amorphous InGaZnO4 surface carrying 6.9 × 10¹⁴ OH/cm², band of the O-H stretch of hydrogen-bonded OH bonded to In and Zn (one mode per cell) at the reacting site before the step O-H* + AlMe3 → O-AlMe2* + CH4, cell area 1.2 nm² by DFT-PBEsol (remark: such values missed their lab check in r2SCAN+rVV10; one small patch, and a learned potential made the glass) → harmonic frequency ω 3449 cm-1
α-cristobalite SiO2(101) surface with 4.9 single silanol groups per nm², band of the antisymmetric deformation of CH3 bonded to Si (6 modes per cell) at the reacting site before the step O-SiMe3* + AlCl3 → O-AlCl2* + SiMe3Cl (earlier: SiMe3(NMe2) binds at O-H and loses NMe2 as HNMe2), cell area 1.6 nm² by rev-vdW-DF2 (remark: such values missed their lab check in r2SCAN+rVV10) → intensity-weighted average harmonic wavenumber 1414 cm-1
β-Si3N4(0001) with 6.0 NH2 and 6.0 NH per nm², band of the symmetric Si-N stretch of NH bonded to two Si (mixed with the symmetric Si-C stretch of CH3 bonded to Si; rock of CH3 bonded to Si; one mode per cell) at the reacting site after the step N-H* + SiMe2(NMe2)2 → N-SiMe2(NMe2)* + HNMe2, 1.5 nm² cell by rev-vdW-DF2 (remark: such values missed their lab check in r2SCAN+rVV10; the product may have lower forms; less sure, as it couples to atoms that were held) → harmonic frequency ω 687 cm-1